First-principles data

- amorphous InGaZnO4 of low density (5.24 g/cm³), Ga atom (bonded to 4 O; 3.29 Å from the defect) at an O vacancy (charge 0; the missing O was bonded to 1 In and 2 Zn; nearest metals In at 1.7 Å, Zn at 1.7 Å, Zn at 2.9 Å, Ga at 3.1 Å and Ga at 3.3 Å): r2SCAN meta-GGA (remark: such values missed their lab check; a learned potential made the glass) C_Q(⁷¹Ga) -9.6 MHz, asymmetry ηQ of the quadrupole coupling tensor 0.64